DFT results

Calculations on orthorhombic TaNbCN (Pmm2) (under uniaxial strain of +2% in the [010] direction) with PET-OMat-S (machine-learned potential) yield an atomic volume of 11 Å³/atom.
With DFT (LDA), we obtain for P (Cmce) (+2.4% biaxial strain in the (010) plane, other dimensions held) a mean density of states in a window of roughly ±0.2 eV centred on EF of 0.045 states/eV per atom.
Calculations on orthorhombic NaNbO3 (Amm2) (under uniaxial strain of -2% in the [010] direction) with DFT-PBEsol yield an electron band mass of 0.48 m_e.
With rigid-ion Morse (force field), we obtain for orthorhombic CuAlSiO4 (I212121) (P = 3 GPa) an atomic volume of 10 Å³/atom.
With DFT-PBE, we obtain for orthorhombic Ta4PtAl11 (C222) a mean density of states in a window of roughly ±0.4 eV centred on EF of 0.347 states/eV per atom.
Calculations on orthorhombic InAl5As6 (Pmm2) with SCAN (remark: doubtful: it includes the strain energy of another functional's geometry) yield a formation enthalpy of -0.6 eV per atom.
With DFT-PBEsol, we obtain for SnHfSi2O8 (Imm2) (+1.6% biaxial strain in the (001) plane, other dimensions held) an electron band mass of 0.32 m_e.
Calculations on InGaPSb (P3m1) with DFT-PBEsol yield an atomic volume of 27 Å³/atom.